Simulation summary

Calculations on ordered Rb₁.₅Li₀.₅CeO₃ in C2/m with DFT-r2SCAN yield an energy above hull (E_hull) of 49 meV atom⁻¹, an atomisation energy per atom of 4.99 eV atom⁻¹ and a density of 5.08 g/cm³.
Calculations on CuGaScY in F4̄3m with DFT-r2SCAN yield a cell volume per atom of 19.9 Å^3/atom.
Calculations on MnSiTb in P4/nmm with DFT-r2SCAN yield an optical dielectric constant (real part, 633 nm) of 5.1 and an absorptive part ε2 of the complex permittivity for 633 nm light of 20.
With DFT-r2SCAN, we obtain for Ba₂GaPt₄Sb₃ in P4̄m2 a gallium 4p occupation number per atom of 2.2, a DOS-weighted average of E − EF over occupied Ga 4p states of -3.18 eV, an antimony 5s occupation number per atom of 1.7, a DOS-weighted average of E − EF over occupied Sb 5s states of -9.95 eV, an antimony 5p occupation number per atom of 3.6 and a DOS-weighted average of E − EF over occupied Sb 5p states of -3.73 eV.